HgCd2S3 in Cc, (010) surface, ending in HgCdS2 over Cd2S2, from the bulk band edges / r2SCAN+rVV10 / ionization potential: 6.23 eV
rucklidgeite (PbBi₂Te₄), (0001) slab, Te-terminated, with Bi beneath, from the bulk band edges / r2SCAN+rVV10 / ionization potential: 5.13 eV
Mg2 O8 Te3 in C2/c, (100) slab, O-terminated, with Te beneath, from the bulk band edges / DFT-r2SCAN / ionization potential: 6.18 eV
Ti3Pt4Bi2Sb2 in I-42m, (101) surface, ending in Bi over Pt, from the bulk band edges / DFT-HSE06 / ionization potential: 4.56 eV
Ca5CuO6 in C2/m, (111) surface, ending in Ca2O2 over CaCuO2, from the bulk band edges / DFT-HSE06 / ionization potential: 4.48 eV
HgCdTe2 in R3m, (11-20) surface, ending in HgCdTe2 over HgCdTe2, from the bulk band edges / DFT-HSE06 / ionization potential: 5.43 eV
strontium zinc niobate (Sr₃ZnNb₂O₉) in P3̄m1, (011̄1) slab, ZnNb₂O₆-terminated, with Sr₃O₃ beneath, from the bulk band edges / DFT-r2SCAN / ionization potential: 6.22 eV
NiAs-type BaO in P63/mmc, (10-10) surface, ending in Ba over 2 O, from the bulk band edges / DFT-HSE06 / ionization potential: 2.35 eV [experimental value: BaO (Fm-3m): ionisation energy 5 eV (photoemission threshold)]
SiP2O7 in P63/m, (10-10) surface, ending in 2 O (out of P2O3) over P2O (out of P2O3) and 2 O, from the bulk band edges / DFT-HSE06 / ionization potential: 12.79 eV
Al2 As1 Cu1 Se2 in I4̄m2, (100) slab, Al2 As1 Cu1 Se2-terminated, with Al2 As1 Cu1 Se2 beneath, from the bulk band edges / DFT-r2SCAN / ionization potential: 5.06 eV
S4 Si1 Sn1 Sr1 in P2₁/m, (001) slab, Sn-terminated, with S beneath, from the bulk band edges / DFT-HSE06 / ionization potential: 5.57 eV
tetragonal strontium magnesium molybdate, (001) slab, MgMoO₄-terminated, with Sr₂O₂ beneath, from the bulk band edges / DFT-HSE06 / ionization potential: 7.05 eV